DFT results

[r²SCAN] ScAl in Pm-3m, freestanding [111]-oriented nanowire, 1.26 nm in diameter,, Al19Sc19 per period, 38 atoms in total (remark: partly reconstructed from the ideal cut; magnetic here, unlike the bulk, perhaps spuriously; functionals differ widely on its moments): highest atom-resolved magnetic moment = 0.18 μB, lowest site magnetic moment (largest moment taken as positive) = -0.14 μB, sum of local magnetic moments per 38-atom cell = 2.13 μB
[HSE] a-In-Ga-Zn-O (In:Ga:Zn = 3:2:1) containing an O_i defect, at a site where it rests at charge 0 as a peroxide ion, with O bonded to Ga at 1.89 Å, Ga at 2.06 Å, and O bonded to Ga at 2.08 Å, In at 2.15 Å, In at 2.34 Å (remark: a learned potential made the glass; not checked against measurements, and a related check on crystals missed; a single hole may be bound too weakly; one site in one model): (-/0) defect level below the bottom of the conduction band = 0.49 eV, (2-/-) defect level below the bottom of the conduction band = 1.31 eV, (2-/-) defect level above the top of the valence band = 1.23 eV
[LAK on r2SCAN geometries] amorphous In-Ga-O with In:Ga = 2:1, O atom (bonded to 2 In and 1 Ga; 1.75 Å from the defect) at interstitial H (charge -1; as a hydroxyl; nearest metals In at 2.5 Å, In at 2.7 Å, In at 2.7 Å, In at 2.7 Å and In at 2.8 Å) (remark: such values missed their lab check; a learned potential made the glass; metals trap two of the electrons, and in HSE06 such forms are almost never as stable as charge +1; includes a lasting rearrangement of the glass): C_Q (e²qQ/h) of ¹⁷O = 4.05 MHz
[r2SCAN+rVV10 with HSE06 band edges] ordered Mg0.75Cd0.25Te in P-43m, Cd-site Ir (IrCd), ordered phase of the alloy: E_ZPL (electron capture, initial charge +1) = 1.95 eV, lattice reorganization energy λ (e⁻ capture, initial q = +1) = 0.38 eV, average phonon energy for electron capture in charge state +1 = 21 meV, lower bound on the Huang–Rhys factor S for electron capture in charge state +1 = 18.0, classical energy barrier to non-radiative electron capture by the defect in charge state +1 = 1.62 eV, PL FWHM (300 K, electron capture, initial charge +1) = 0.34 eV
[rev-vdW-DF2] reaction Si2H6(a) + Cl(a) → SiH3SiH2(a) + HCl(a) on Si-terminated (112) tetragonal MoSi2 precovered to 4.8 Cl per nm², supercell area of 1.24 nm² (remark: not checked against measurements; the surface itself rearranges; the layer rearranges into a higher form than its reference, and a lower one may exist): ΔE_rxn (species adsorbed separately) = 0.52 eV
[HSE] Ge, Zn interstitial defect (Zn_i), at the measured lattice, charge +1, spin 1/2, about Td symmetry, nucleus: Ge with 4 Ge at 2.45 to 2.51 Å and 1 Zn at 2.57 Å, 2.57 Å from the atom with the most spin, mean of 4 alike (remark: probably depends on the cell's size; the isotropic part lacks core polarization): ⁷³Ge A-tensor principal component with the smallest absolute value = -32.3 MHz, ⁷³Ge hyperfine principal value A2 (ordered by magnitude) = -33.3 MHz, principal ⁷³Ge HFCC of greatest magnitude = -33.3 MHz
[r²SCAN] ZrSi2 in Cmcm, freestanding [001]-oriented nanowire, 0.93 nm in diameter,, Zr5Si10 per period, 15 atoms in total (remark: partly reconstructed from the ideal cut; magnetic here, unlike the bulk, perhaps spuriously): mean relative bond-length change Δd/d0 on relaxing the ideal bulk-truncated structure = -0.4 %, maximum wire width measured from nucleus to nucleus = 8.6 Å
[PBEsol ΔSCF on r2SCAN+rVV10 geometries] α-cristobalite SiO2(101) surface with 2.4 OSi(CH3)3 and 2.4 OH groups per nm², Sn atom (in a molecule with no bond to the surface; bonded to 4 N) of intact adsorbed Sn(NMe2)4, areal coverage of 0.61 per square nanometer (remark: its lab check passed, but had no case like this; one of several forms of this termination; its calibration, in a metal, may not carry over; at best metastable, as a reacted form is lower): binding energy Eb of the tin 3d5/2 level with respect to the vacuum level of the surface without adsorbates (calibrated to one measured line) = 491.01 eV